DFT results

As₂SeS₂, two-dimensional structure, in-plane ε_xx = ε_yy = +1% / PET-OMat-S (machine-learned potential) / E(ε) − E(0) 0.632 meV atom⁻¹ / avg. in-plane σ_2D (tension > 0) 0.188 N/m
In2GeSiO7 in Cm, -1% biaxial strain in the (010) plane / SevenNet-l3i5 (machine-learned potential) / E(ε) − E(0) 1.437 meV atom⁻¹ / average in-plane normal stress (+ tensile, − compressive) -1.764 GPa
rutile germanium oxide in P4₂/mnm, tetragonal, (001) plane strained biaxially by +2.4%, remaining dimensions unchanged / PBEsol / E(ε) − E(0) 13.22 meV atom⁻¹ / average in-plane normal stress (+ tensile, − compressive) 9.222 GPa
Zn₂Pb₃SeTe₄ in C2/m, monoclinic, [100] axis strained by +1.6%, remaining dimensions unchanged / r2SCAN / E(ε) − E(0) 0.604 meV atom⁻¹ / uniaxial stress σ (positive in tension) 0.373 GPa
GeSi₇ in R3, rhombohedral, sheared by +3.38% between the [11̄00] and [0001] axes / PET-MAD-S 1.6 (machine-learned potential) / E(ε) − E(0) 4.124 meV atom⁻¹ / shear stress component 2.098 GPa
SiGe in P6̄m2, hexagonal, uniaxial [112̄0] strain of -1% / PET-OMat-S (machine-learned potential) / E(ε) − E(0) 1.000 meV atom⁻¹ / uniaxial stress σ (positive in tension) -1.415 GPa
Ga₇Te₁₀ in R32, rhombohedral, biaxially strained by +1% in the (0001) plane / PET-MAD-S 1.6 (machine-learned potential) / E(ε) − E(0) 0.690 meV atom⁻¹ / average in-plane normal stress (+ tensile, − compressive) 0.327 GPa
MgCd2ZnO4 in Pm, -0.8% biaxial strain in the (100) plane / MACE-MPA-0 (machine-learned potential) / E(ε) − E(0) 0.772 meV atom⁻¹ / average in-plane normal stress (+ tensile, − compressive) -1.088 GPa
lithium hexafluoroarsenate in R3̄, rhombohedral, sheared by +3.38% between the [112̄0] and [11̄00] axes / PBEsol / E(ε) − E(0) 0.743 meV atom⁻¹ / shear stress component 0.595 GPa
Sn₃HfSe₈, two-dimensional structure, in-plane ε_xx = ε_yy = -2% / PET-OMAD-S (machine-learned potential) / E(ε) − E(0) 8.010 meV atom⁻¹ / avg. in-plane σ_2D (tension > 0) -1.613 N/m
AlFeLa₂O₆ in R3̄, rhombohedral, biaxially strained by -1.5% in the (0001) plane / CHGNet 0.3.0 (machine-learned potential) (remark: not the ground state) / E(ε) − E(0) 5.204 meV atom⁻¹ / average in-plane normal stress (+ tensile, − compressive) -4.600 GPa
zirconium titanate in Cmmm, orthorhombic, (100) plane strained biaxially by +1.6%, remaining dimensions unchanged / rigid-ion Morse (force field) / E(ε) − E(0) 10.28 meV atom⁻¹ / average in-plane normal stress (+ tensile, − compressive) 8.508 GPa
MnFe2Ni9 in P-3m1, +4.5% biaxial strain in the (0001) plane, other dimensions held / PET-OMat-S (machine-learned potential) / E(ε) − E(0) 55.78 meV atom⁻¹ / average in-plane normal stress (+ tensile, − compressive) 15.99 GPa
ZnCd₅SSe₅ in Pm, monoclinic, [010] axis strained by +3.6%, remaining dimensions unchanged / Stillinger-Weber (force field) / E(ε) − E(0) 10.77 meV atom⁻¹ / uniaxial stress σ (positive in tension) 3.579 GPa
Si₄CGe₃ in Amm2, orthorhombic, [010] axis strained by +1.6%, remaining dimensions unchanged / PBE+D3(BJ) / E(ε) − E(0) 2.747 meV atom⁻¹ / uniaxial stress σ (positive in tension) 2.942 GPa
SnO, sheet, -1.2% biaxial strain in its plane / MACE-MPA-0 (machine-learned potential) / E(ε) − E(0) 1.746 meV atom⁻¹ / avg. in-plane σ_2D (tension > 0) -0.643 N/m
BiCuSCl₂ in Cmcm, orthorhombic, uniaxial [100] strain of +1% / PET-OMat-S+D3(BJ) (machine-learned potential) / E(ε) − E(0) 0.262 meV atom⁻¹ / uniaxial stress σ (positive in tension) 0.422 GPa
NiIrRu₂ in Pmm2, orthorhombic, uniaxial [100] strain of +1% / PET-OMat-S (machine-learned potential) / E(ε) − E(0) 1.423 meV atom⁻¹ / uniaxial stress σ (positive in tension) 3.366 GPa
Sn₄S₅Se₃ in Cm, monoclinic, biaxially strained by -0.8% in the (001) plane / SevenNet-0 (machine-learned potential) / E(ε) − E(0) 0.694 meV atom⁻¹ / average in-plane normal stress (+ tensile, − compressive) -0.548 GPa
zinc silicon nitride in P3m1, trigonal, uniaxial [0001] strain of +2% / PBEsol / E(ε) − E(0) 4.518 meV atom⁻¹ / uniaxial stress σ (positive in tension) 7.009 GPa
1T-HfSe2 in P-3m1, +1.6% uniaxial strain along [11-20] / PBE+D3(BJ) / E(ε) − E(0) 2.065 meV atom⁻¹ / uniaxial stress σ (positive in tension) 1.732 GPa
Al₃PAsSb in P3m1, trigonal, sheared by +0.75% between the [0001] and [112̄0] axes / PBEsol / E(ε) − E(0) 0.132 meV atom⁻¹ / shear stress component 0.236 GPa
Fe₃CoB₄ in Pm, monoclinic, biaxially strained by -3.6% in the (010) plane / MACE-MPA-0 (machine-learned potential) / E(ε) − E(0) 23.37 meV atom⁻¹ / average in-plane normal stress (+ tensile, − compressive) -14.70 GPa
cadmium(II) sulfide in P6₃mc, hexagonal, uniaxial [0001] strain of -1.5% / MACE-MPA-0 (machine-learned potential) / E(ε) − E(0) 1.150 meV atom⁻¹ / uniaxial stress σ (positive in tension) -0.922 GPa
GaInPAs in R3m, rhombohedral, biaxially strained by -0.75% in the (0001) plane / LDA / E(ε) − E(0) 1.254 meV atom⁻¹ / average in-plane normal stress (+ tensile, − compressive) -1.107 GPa
Al₂LuLaO₆ in Pmma, orthorhombic, biaxially strained by -3.6% in the (010) plane / SevenNet-0 (machine-learned potential) / E(ε) − E(0) 36.28 meV atom⁻¹ / average in-plane normal stress (+ tensile, − compressive) -16.00 GPa
Al₃Ga₂As₅ in I4̄m2, tetragonal, (001) plane strained biaxially by +1.6%, remaining dimensions unchanged / GFN1-xTB (tight binding) / E(ε) − E(0) 4.734 meV atom⁻¹ / average in-plane normal stress (+ tensile, − compressive) 2.007 GPa
anatase-type zirconium oxide, biaxially strained by +3% in the (001) plane / PBEsol / E(ε) − E(0) 19.77 meV atom⁻¹ / average in-plane normal stress (+ tensile, − compressive) 7.594 GPa
GeBi₄Te₇ in P3̄m1, trigonal, biaxially strained by +1.5% in the (0001) plane / rev-vdW-DF2 / E(ε) − E(0) 2.910 meV atom⁻¹ / average in-plane normal stress (+ tensile, − compressive) 0.921 GPa
Ni₂LaSi₃ in P6/mmm, hexagonal, biaxially strained by +0.8% in the (0001) plane / PET-OMAD-S (machine-learned potential) / E(ε) − E(0) 1.403 meV atom⁻¹ / average in-plane normal stress (+ tensile, − compressive) 1.885 GPa
awaruite (FeNi₃), biaxially strained by +0.8% in the (110) plane / SevenNet-l3i5 (machine-learned potential) / E(ε) − E(0) 1.589 meV atom⁻¹ / average in-plane normal stress (+ tensile, − compressive) 2.862 GPa
W₂S₃Se, two-dimensional structure, uniaxial strain ε_yy = +0.5%, y in-plane and ⊥ shortest lattice vector / Stillinger-Weber (force field) / E(ε) − E(0) 0.282 meV atom⁻¹ / σ_2D (uniaxial, tensile positive) 0.615 N/m